Calculated properties

Q: What does r²SCAN+U give for Bi2MgFeO6 in R3, rhombohedral?
A: The avg. Bader charge (Bi) is 2.04 e, the avg. Bader charge (Mg) is 1.76 e, the avg. Bader charge (Fe) is 1.90 e and the avg. Bader charge (O) is -1.29 e.